DFT results

When PbSnCSi in Pmm2 (3/3 SL) is calculated with DFT (r2SCAN), the electronic density of states near the Fermi level (within about 0.4 eV) is 0.162 states/eV per atom.